DFT results

When the band of the bend of OH bonded to two Al (the highest in wavenumber of 3 such; 6 modes per cell) at the reacting site before the step O-H* + Hf(MeCp)2Me(OMe) → O-Hf(MeCp)2(OMe)* + CH4 on hydroxylated α-Al2O3(0001) slab bearing 15.3 bridging OH per square nanometer of surface (1.4 nm² cell) is calculated with r²SCAN+rVV10 (remark: such values missed their lab check in r2SCAN+rVV10), the harmonic vibrational frequency of the band's lowest mode is 891 1/cm, the position of the band's highest-lying mode in the harmonic approximation is 971 1/cm, the ν̃_harm (E ⊥ surface) is 935 1/cm and the harmonic vibrational wavenumber for polarisation in the surface plane is 926 1/cm.